Calculated properties

* cubic Si (Fd-3m), W on an interstitial site at the Shockley partial with a 30° angle between Burgers vector and dislocation line, Burgers vector 1/6⟨112⟩, line along ⟨110⟩, glide plane (111), core structure: glide set, with its core atoms paired along the line, one defect per 15.4 Å of line: r2SCAN (remark: not checked against measurements) core-site defect level (+1/0) above bulk E_v 0.19 eV, ε(+1/0) − E_VBM in the bulk 0.12 eV
* cubic GaAs (F-43m), interstitial Zn at the core of the 90° Shockley partial dislocation with As core atoms, Burgers vector 1/6⟨112⟩, line along ⟨110⟩, glide plane (111), core structure: glide set, with the double-period reconstruction, one defect per 16.0 Å of line: HSE06 on r2SCAN geometries (remark: not checked against measurements; includes the potential of a charged line, which depends on the cell) core-site defect level (0/-2) above bulk E_v 0.37 eV
* hexagonal SiC (P6_3mc), H interstitial at an a-type TED, 4H form, slip vector 1/3⟨11-20⟩ on (1-100), line sense along [0001], best core structure found by energy, defect repeat distance along the line 10.1 Å: r2SCAN (remark: not checked against measurements) core-site defect level (+1/0) above bulk E_v 0.79 eV, core-site defect level (0/-1) above bulk E_v 1.20 eV, ε(+1/-1) − E_VBM in the bulk 1.35 eV